First-principles data

When the (100) Sc₂Ni₂In surface (space group P4/mbm) (film thickness 3.5 Å) is calculated with GGA-PBEsol, the surface energy is 1.58 J m-2. When a substitutional selenium impurity at the iodine site (next to 2 Ca and 1 Sr) in a sheet of Sr₂CaI₆ (1/18 substitution) is calculated with HSE, the calculated maximum gap around the Fermi energy is 2.806 eV, the calculated energy gap between occupied and unoccupied states is 2.022 eV, the total magnetic moment per cell is 1 Bohr magnetons and the highest spin moment of any atom is 0.619 Bohr magnetons. We ran HSE on the (010) surface of Ir2Rh3 (space group P21/m) (3.8 Å film) and found that its electronic density of states near the Fermi level (within about 0.2 eV) is 1.112 states/eV per atom. We ran GGA-PBEsol on Fe₃Co₄ (space group I4/mmm) and found that its electronic density of states near the Fermi level (within about 0.2 eV) is 0.640 states/eV per atom, its degree of spin polarisation around EF is -56.22 %, its Voigt–Reuss–Hill shear modulus is 110.3 GPa, its VRH-averaged elastic modulus E is 284.1 GPa, its stiffness matrix element C11 is 317.0 GPa and its stiffness matrix element C12 is 176.6 GPa. We ran PBEsol+D3 on a (100) surface slab of Cd₂HgTe₃ (t_film ≈ 14 Å, surface ∥ parent {11-20}_hex) and found that its valence band maximum below the vacuum level is 5.21 eV. When the (112̄0) YScCu₂O₄ surface (space group P3̄m1) (film thickness 5.0 Å) is calculated with HSE, the calculated min. direct gap is 3.229 eV. When Y₂ScGe₂ (space group P4/mbm) is calculated with SevenNet-0 (machine-learned potential), the heat of formation is -0.89 eV atom⁻¹. When the (100) Mn₂PAs surface (space group Pmn2₁) (film thickness 9.7 Å) is calculated with r²SCAN, the work function φ is 4.50 eV. We ran r²SCAN on the neutral copper interstitial in Ag₆TaNbS₈ (space group P4̄m2) (32-atom simulation cell) and found that its maximum host-atom displacement is 3.044 angstrom. When WRu₅ (space group P6̄2m) is calculated with MACE-MPA-0 (machine-learned potential), the frequency of the lowest Γ-point optical mode (negative values denote imaginary frequencies) is 108.7 cm^-1. We ran HSE on Hg substituting for Ga (9-fold site) in LaPt6Ga4 (space group P-6m2) (1 in 12) and found that its substitution energy E_sub is 2.62 eV. We ran r2SCAN+SOC on a substitutional tungsten impurity at the aluminum site (6-fold site) in δ-Pd₂Al₃ (space group P3̄m1) (5.56% W doping) and found that its electronic density of states near the Fermi level (within about 0.4 eV) is 0.342 states/eV per atom. When a substitutional antimony impurity at the selenium site (site 1 of 2) in Cd₄SSe₃ (space group Pmn2₁) (1/12 substitution) is calculated with r2SCAN+D3(BJ), the calculated maximum gap around the Fermi energy is 0.446 eV and the calculated energy gap between occupied and unoccupied states is 0.280 eV. When Pd₆Pt₂ZnCd₃ (space group I4mm) is calculated with DFT-LDA, the calculated energy band gap is 0.00 eV. We ran GGA-PBEsol on Hg₂SSe (space group I4̄2d) and found that its bulk elastic modulus is 56 GPa. When Pd₆NiCu (space group C2/m) is calculated with GGA-PBEsol, the electronic density of states near the Fermi level (within about 0.4 eV) is 1.437 states/eV per atom, the degree of spin polarisation around EF is -27.63 % and the highest spin moment of any atom is 0.886 Bohr magnetons. We ran PET-OMat-S (machine-learned potential) on Zr3RuFe2 (space group P4/mmm) and found that its bulk elastic modulus is 159 GPa. When Ru7Ni3 (space group P-6m2) is calculated with BLYP, the electronic density of states near the Fermi level (within about 0.4 eV) is 1.268 states/eV per atom, the degree of spin polarisation around EF is -17.37 % and the highest spin moment of any atom is 0.573 Bohr magnetons. When Zr₄Ru₃PtGe₄ (space group Pm) is calculated with PET-OMat-S (machine-learned potential), the bulk elastic modulus is 164 GPa. We ran rVV10 on neutral sulfur on the hafnium site in HfZrS₃Te (space group P3̄m1) (supercell size: 36 atoms, reference: pure elements) and found that its energy of formation is 6.25 eV. When SrBe₂P₂ (space group I4/mmm) is calculated with HSE, the calculated min. direct gap is 1.491 eV and the directionally averaged hole effective mass (harmonic mean) is 0.256 m0. When a neutral antimony vacancy defect (4-fold site) in Sr₂LaRh₄Sb₃ (space group P4̄m2) (30-atom simulation cell) is calculated with OFR2, the electronic density of states near the Fermi level (within about 0.4 eV) is 0.689 states/eV per atom. We ran GGA-PBEsol on a substitutional silver impurity at the magnesium site in MgV₂O₄ (space group Imma) (1/4 substitution) and found that its substitution energy E_sub is 4.74 eV. We ran DFT-LDA on neutral carbon on the nitrogen site (site 2 of 2) in Nb₈CN₃ (space group P3̄m1) (supercell size: 48 atoms, reference: pure elements) (remark: doubtful: it includes the strain energy of another functional's geometry) and found that its energy of formation is 1.42 eV.